Computed values

| Compound | System | Method | Remark | VB edge position relative to E_vac on the upper side [eV] | E_CBM − E_vac (top side) [eV] |
|---|---|---|---|---|---|
| WGe2N4/WGe2N4 bilayer at 0° twist in AbBcBbA BcCaCcB registry | stacking written from the bottom layer up, anion sites capitalized | DFT (LDA) | not checked against measurements | -5.323 | -4.214 |
| bilayer of GaSe-type Ga2SSe (S-Ga-Ga-Se from the bottom) in AbbA BaaB stacking | stacking written from the bottom layer up, anion sites capitalized | optB86b-vdW | not checked against measurements | -5.622 | -3.941 |
| GaS multilayer of 4 layers with stacking sequence AbbA, CaaC, AccA, CaaC | stacking written from the bottom layer up, anion sites capitalized | optB86b-vdW | not checked against measurements | -5.904 | -4.104 |
| bilayer of GaSe-type GaInS2 (S-In-Ga-S from the bottom) on SnSe2 in AbC AbbA stacking | stacking order: bottom → top, anions: uppercase, in-plane lattices: strained to match | rev-vdW-DF2 | not checked against measurements | -5.765 | -5.125 |
| bilayer of SnSSe (Se-Sn-S from the bottom) on SnSSe (S-Sn-Se from the bottom) in AbC BcA stacking | stacking written from the bottom layer up, anion sites capitalized | optB86b-vdW | not checked against measurements | -6.409 | -5.825 |
| bilayer of GaSe-type GaInSe2 (Se-In-Ga-Se from the bottom) on SnSe2 in AbC BccB stacking | stacking order: bottom → top, anions: uppercase, in-plane lattices: strained to match | rev-vdW-DF2 | not checked against measurements | -5.821 | -5.247 |
| single GaS sheet on a polar monolayer Ga2Te3 substrate of the α-In2Se3 structure type | (2×2)/(√3×√3)R30° supercell, polar layer strained to match, polarization pointing away from GaS on its octahedral side | optB86b-vdW | not checked against measurements | -5.273 | -5.056 |